silver alloyed with 0.6% scandium and having 42 nm grains with Σ5(310) boundaries / GGA-PBE / E_seg: -0.603 eV
silver alloyed with 1% copper and having 200 nm grains with Σ5(310) boundaries / GGA-PBE / E_seg: -0.290 eV
aluminum alloyed with 0.15% calcium and having 200 nm grains with Σ5(310) boundaries / GGA-PBE / E_seg: -1.51 eV